Simulation summary

Q: What does DFT-HSE06 give for the (11-20) surface of LaCo2 (P6/mmm) (9.7 Å film) (remark: doubtful)?
A: The work function φ is 2.93 eV.

Task: estimate the DFT (LDA) result for the (010) surface of HfTi2CrC4 (C2/m) (7.7 Å film) (remark: doubtful: it includes the strain energy of another functional's geometry).
Answer: surface energy γ 3.39 J m⁻²